Cd3Be3S5Se (space group P3m1) / PET-OMAD-S (machine-learned potential) / modulus of rigidity (Hill average) 26.40 GPa / Young's modulus E in the Hill approximation 70.07 GPa / elastic stiffness c11 93.87 GPa / elastic stiffness c12 45.64 GPa / elastic stiffness c13 45.11 GPa / elastic stiffness c33 165.2 GPa
Hf2SrBa3Se4S4 (space group P1) / MACE-MPA-0 (machine-learned potential) / modulus of rigidity (Hill average) 11.29 GPa / Young's modulus E in the Hill approximation 29.82 GPa / maximum phonon frequency at Γ (simulation cell) 367.6 1/cm / formation energy referenced to the C2 phases of Ba3SrHf2S8 and Ba3SrHf2Se8 -3.595 meV per atom / νH 0.321 / polycrystalline P-wave velocity 3.014 km/s
Al2Ga2In3N7 (space group I-4m2) / PET-OMAD-S (machine-learned potential) / modulus of rigidity (Hill average) 73.22 GPa / Young's modulus E in the Hill approximation 190.8 GPa / elastic stiffness c11 283.3 GPa / elastic stiffness c12 67.67 GPa / elastic stiffness c13 134.5 GPa / elastic stiffness c33 214.3 GPa
Mg3BaO4 (space group Pm-3m) / rigid-ion Morse (force field) / modulus of rigidity (Hill average) 54.34 GPa / Young's modulus E in the Hill approximation 136.2 GPa / maximum phonon frequency at Γ (simulation cell) 707.9 1/cm / νH 0.253 / polycrystalline P-wave velocity 6.204 km/s / transverse wave speed cT in a polycrystalline solid 3.565 km/s
Zr2Pt (space group Immm) / PET-OMat-S (machine-learned potential) / modulus of rigidity (Hill average) 48.96 GPa / Young's modulus E in the Hill approximation 131.0 GPa / maximum phonon frequency at Γ (simulation cell) 226.8 1/cm / νH 0.338 / polycrystalline P-wave velocity 4.383 km/s / transverse wave speed cT in a polycrystalline solid 2.167 km/s
AgCa2NaBr6 (space group R3) / PET-OMat-S (machine-learned potential) / modulus of rigidity (Hill average) 7.93 GPa / Young's modulus E in the Hill approximation 21.45 GPa / elastic stiffness c11 33.95 GPa / elastic stiffness c12 18.67 GPa / elastic stiffness c13 19.42 GPa / elastic stiffness c33 34.56 GPa
NbTaGa2O8 (space group Cm) / PBEsol / modulus of rigidity (Hill average) 64.75 GPa / Young's modulus E in the Hill approximation 173.9 GPa / maximum phonon frequency at Γ (simulation cell) 918.2 1/cm / formation energy referenced to the C2/m phases of GaNbO4 and GaTaO4 0.150 meV per atom / νH 0.343 / polycrystalline P-wave velocity 6.715 km/s
In5P2As3 (space group I-4m2) / PET-OMat-S (machine-learned potential) / modulus of rigidity (Hill average) 27.76 GPa / Young's modulus E in the Hill approximation 70.65 GPa / elastic stiffness c11 95.03 GPa / elastic stiffness c12 20.87 GPa / elastic stiffness c13 39.71 GPa / elastic stiffness c33 75.84 GPa
B7N4P3 (space group I-4m2) / PET-OMat-S (machine-learned potential) / modulus of rigidity (Hill average) 206.9 GPa / Young's modulus E in the Hill approximation 481.7 GPa / elastic stiffness c11 506.9 GPa / elastic stiffness c12 56.06 GPa / elastic stiffness c13 134.7 GPa / elastic stiffness c33 488.6 GPa
SnInBiSe (space group P3m1) / rev-vdW-DF2 / modulus of rigidity (Hill average) 14.46 GPa / Young's modulus E in the Hill approximation 37.19 GPa / elastic stiffness c11 58.72 GPa / elastic stiffness c12 18.48 GPa / elastic stiffness c13 20.02 GPa / elastic stiffness c33 34.16 GPa
SnOsNbLi (space group F-43m) / MACE-MPA-0+D3(BJ) (machine-learned potential) / modulus of rigidity (Hill average) 74.78 GPa / Young's modulus E in the Hill approximation 201.5 GPa / elastic stiffness c11 279.9 GPa / elastic stiffness c12 189.6 GPa / elastic stiffness c44 104.8 GPa / νH 0.347
Sr2NaLaIr (space group P4/mmm) / PET-MAD-S 1.6 (machine-learned potential) / modulus of rigidity (Hill average) 15.06 GPa / Young's modulus E in the Hill approximation 38.98 GPa / elastic stiffness c11 52.64 GPa / elastic stiffness c12 7.60 GPa / elastic stiffness c13 20.16 GPa / elastic stiffness c33 105.8 GPa
Ni2InSn (space group P63/mmc) / PET-OMat-S (machine-learned potential) / modulus of rigidity (Hill average) 43.74 GPa / Young's modulus E in the Hill approximation 115.7 GPa / elastic stiffness c11 185.7 GPa / elastic stiffness c12 89.12 GPa / elastic stiffness c13 78.70 GPa / elastic stiffness c33 132.9 GPa
RhWTa2 (space group Fm-3m) / PET-OMat-S (machine-learned potential) / modulus of rigidity (Hill average) 85.53 GPa / Young's modulus E in the Hill approximation 228.8 GPa / elastic stiffness c11 338.2 GPa / elastic stiffness c12 182.4 GPa / elastic stiffness c44 91.05 GPa / νH 0.337
NbAlCa2O6 (space group Fm-3m) / MACE-MPA-0 (machine-learned potential) / modulus of rigidity (Hill average) 94.49 GPa / Young's modulus E in the Hill approximation 239.6 GPa / elastic stiffness c11 305.7 GPa / elastic stiffness c12 105.4 GPa / elastic stiffness c44 90.90 GPa / maximum phonon frequency at Γ (simulation cell) 857.6 1/cm
Sc2S3 (space group C2/m) / r2SCAN / modulus of rigidity (Hill average) 43.25 GPa / Young's modulus E in the Hill approximation 105.2 GPa / νH 0.217 / polycrystalline P-wave velocity 6.425 km/s / transverse wave speed cT in a polycrystalline solid 3.864 km/s
Pd3Nb3Ti3ZrHf2 (space group Cmm2) / PET-OMat-S (machine-learned potential) / modulus of rigidity (Hill average) 40.94 GPa / Young's modulus E in the Hill approximation 111.8 GPa / maximum phonon frequency at Γ (simulation cell) 238.7 1/cm / formation energy referenced to the P4mm phases of HfTiNbPd and ZrTiNbPd -0.251 meV per atom / νH 0.365 / polycrystalline P-wave velocity 4.579 km/s
Li6NO5I (space group F-43m) / vdW-DF2 / modulus of rigidity (Hill average) 34.67 GPa / Young's modulus E in the Hill approximation 86.06 GPa / elastic stiffness c11 107.2 GPa / elastic stiffness c12 29.49 GPa / elastic stiffness c44 32.14 GPa
Li3YP2 (space group P-3m1) / PBEsol / modulus of rigidity (Hill average) 56.36 GPa / Young's modulus E in the Hill approximation 131.4 GPa / elastic stiffness c11 150.0 GPa / elastic stiffness c12 27.19 GPa / elastic stiffness c13 24.36 GPa / elastic stiffness c33 138.9 GPa
Al4Cu2MoNb (space group P-4m2) / PET-OMat-S (machine-learned potential) / modulus of rigidity (Hill average) 51.32 GPa / Young's modulus E in the Hill approximation 136.6 GPa / elastic stiffness c11 177.3 GPa / elastic stiffness c12 157.0 GPa / elastic stiffness c13 92.30 GPa / elastic stiffness c33 185.7 GPa
AgZn3YBa (space group Cc) / PET-OMat-S (machine-learned potential) / modulus of rigidity (Hill average) 19.08 GPa / Young's modulus E in the Hill approximation 50.17 GPa / maximum phonon frequency at Γ (simulation cell) 166.3 1/cm / formation energy referenced to the Immm phases of BaYZn4 and BaYAg4 -0.962 meV per atom / νH 0.315 / polycrystalline P-wave velocity 3.454 km/s
LiGeP2 (space group I-42d) / MACE-MPA-0 (machine-learned potential) (remark: doubtful: the cell is unstable against strain in DFT) / modulus of rigidity (Hill average) 15.22 GPa / Young's modulus E in the Hill approximation 41.33 GPa / elastic stiffness c11 71.03 GPa / elastic stiffness c12 40.40 GPa / elastic stiffness c13 42.03 GPa / elastic stiffness c33 51.40 GPa
ScZn2LiSe4 (space group I-42m) / MACE-MPA-0 (machine-learned potential) / modulus of rigidity (Hill average) 14.72 GPa / Young's modulus E in the Hill approximation 39.41 GPa / elastic stiffness c11 50.96 GPa / elastic stiffness c12 34.94 GPa / elastic stiffness c13 34.54 GPa / elastic stiffness c33 56.74 GPa
KF3 (space group R-3m) / PET-MAD-S 1.6 (machine-learned potential) / modulus of rigidity (Hill average) 11.76 GPa / Young's modulus E in the Hill approximation 31.08 GPa / elastic stiffness c11 49.28 GPa / elastic stiffness c12 21.11 GPa / elastic stiffness c13 8.98 GPa / elastic stiffness c33 88.46 GPa